Simulation summary

[r²SCAN] A15 SnTa3, (310) face: surface formation energy = 2.22 J m⁻²
[r²SCAN] Sc2Ti2N3 (scandium titanium nitride) (C2/m, #12), (201) face: surface formation energy = 2.04 J m⁻²
[r²SCAN] Gd2RhIr (Fm-3m), (110) surface: surface formation energy = 1.35 J m⁻²
[r²SCAN] CaCu2O4 (calcium copper oxide) (I41/a, #88), (001) face: surface formation energy = 1.45 J m⁻²
[r²SCAN+rVV10] YScSe2 (R3m), (02-21) surface: surface formation energy = 1.15 J m⁻²
[r²SCAN] MnPdO4 (manganese palladium oxide) (P21/c, #14), (10-1) face: surface formation energy = 1.47 J m⁻²
[r²SCAN] BaZnBe2O4 (P-62c), (10-11) surface: surface formation energy = 0.99 J m⁻²
[r²SCAN] HgNa2GeTe4 (I-42m, #121), (310) face: surface formation energy = 0.24 J m⁻²
[r²SCAN+rVV10] MgHg2Cd2Te5 (magnesium mercury cadmium telluride) (I-4m2, #119), (101) face: surface formation energy = 0.39 J m⁻²
[r²SCAN] Y3Co3Ga8 (Immm), (012) surface: surface formation energy = 1.40 J m⁻²
[r²SCAN] CeIrAl4Si2 (cerium iridium aluminum silicide) (P4/mmm, #123), (001) face: surface formation energy = 1.15 J m⁻²
[r²SCAN+rVV10] MgIn2SnAs4 (magnesium indium tin arsenide) (I-42m, #121), (103) face: surface formation energy = 0.79 J m⁻²